First-principles data

BP [R-3m, #166] / PBE+D3 / C33 402.4 GPa / C44 145.4 GPa
ScAsO4 [I-4m2], on the lattice of ScSbO4 / PBEsol / theoretical smallest valence-to-conduction band gap at the same k-point 4.330 eV
CdSiN2 [P3m1, #156] / r²SCAN0 / theoretical Eg 1.3 eV
Heusler InAu2Lu, +1.5% (001) biaxial strain / r²SCAN / D_calc 13.93 g/cc / mean NN distance 2.982 Å / minimum first-shell coordination distance d_min of Au 2.982 Å / longest Au–neighbour distance in the first coordination sphere 2.982 Å / out-of-plane strain ε⊥ for the (001) orientation -2.373 %
ordered Sn0.125Si0.875 [P-4m2, #115] / r²SCAN / C33 150.2 GPa / C44 71.36 GPa / polycrystalline Poisson's ratio ν (Hill average) 0.220 / hardness (Vickers, empirical estimate) 9.107 GPa / longitudinal wave velocity of the polycrystalline aggregate 7.462 km/s / isotropic aggregate VS 4.472 km/s
Eu2Mg2Sr3P6 [Pbam, #55] / PBE+U / largest on-site spin moment 6.620 Bohr magnetons
rock-salt BaSe [Fm-3m], +3.6% uniaxial strain along [111], other dimensions held / PBEsol / directionally averaged hole effective mass (harmonic mean) 0.472 m0 / strain-induced change in total energy 8.508 meV per atom / stress along the uniaxial loading direction (positive for tension) 2.141 GPa
Ga4N3As [Pmm2, #25], shear strain of +2.25% between the [010] and [100] directions / PBE / mean NN distance 2.052 Å / minimum first-shell coordination distance d_min of N 1.976 Å / longest N–neighbour distance in the first coordination sphere 2.055 Å
B2 FeCo, uniaxial [111] strain of +3% / r²SCAN / magnetic moment 2.4 μB/atom [experiment: unstrained FeCo (CsCl type (B2), Pm-3m): saturation moment per atom = 2.35 μB (atomically ordered)]
VInAs2Cl2 [Amm2, #38] / PBE+D3(BJ) / magnetic moment 0.1 μB/atom
TiZrPb2O6 [P4/mmm, #123] / PBE / D_calc 7.977 g/cc / mean NN distance 2.173 Å / cell length a 5.743 Å / lattice parameter c 4.099 Å
Al3YO6 [R3, #146] / MACE-MPA-0 (machine-learned potential) / average volume per atom 10 Å^3/atom